First-principles data

Task: estimate the transition-state theory on optB88-vdW//r2SCAN+rVV10 result for the reaction MoO2Br* + H2 → MoHOBr(OH)* on amorphous HfO₂ with 6.7 OH nm⁻² after the reaction O-H* + MoO₂Br₂ → O-MoO₂Br* + HBr (1.19 nm² cell, gas at 10 Pa) (remark: not checked against measurements; one patch of a glass that a learned potential made; the product can fall back, so it assumes a further step that takes 1 s; with estimated vibrations).
Answer: common logarithm of the net per-site reaction rate in s⁻¹ at 150 °C, competition from other reactions ignored -19.2, common logarithm of the net per-site reaction rate in s⁻¹ at 250 °C, competition from other reactions ignored -17.8, common logarithm of the net per-site reaction rate in s⁻¹ at 350 °C, competition from other reactions ignored -16.9 and common logarithm of the net per-site reaction rate in s⁻¹ at 450 °C, competition from other reactions ignored -16.2

Task: estimate the transition-state theory on rev-vdW-DF2//r2SCAN+rVV10 result for the reaction Ru(EtCp)2 → C14H17Ru* + H* (by C-H scission, on the surface's metal atoms; Ru(EtCp)2 = bis(ethylcyclopentadienyl)ruthenium) at a full inhibitor layer of butylsilane (bound by SiH3(nBu) → SiC4H11* + ½ H2; 5.6 per nm²) on clean (100)-oriented TiN surface (1.78 nm² cell, gas at 10 Pa) (remark: not checked against measurements; a structure isn't fully relaxed; from a constrained structure, not a true saddle; the final products' energy is unknown; the inhibitors move aside, over an unknown barrier; with estimated vibrations).
Answer: common logarithm of the net per-site reaction rate in s⁻¹ at 150 °C, competition from other reactions ignored -75.7, common logarithm of the net per-site reaction rate in s⁻¹ at 250 °C, competition from other reactions ignored -61.4 and common logarithm of the net per-site reaction rate in s⁻¹ at 350 °C, competition from other reactions ignored -51.6